Simulation summary

With GGA-PBEsol, we obtain for ordered In₀.₅GaAl₀.₅O₃ [Cm] ((010) plane strained biaxially by +1.5%) a distance from O to its farthest first-shell neighbor of 2.160 Å and a relative change in the (010) interplanar spacing of -0.867 %.
With GGA-PBEsol, we obtain for C1 N1 Zr2 [C2/m] a calculated bandgap of 0.00 eV.
With GGA-PBEsol, we obtain for PbSnSSe [R3m] a volume per atom of 33.5 Å^3/atom.
With GGA-PBEsol, we obtain for C1 Hf1 N2 Nb2 [C2] a density of 10.16 g/cc and a mean nearest-neighbour distance of 2.194 Å.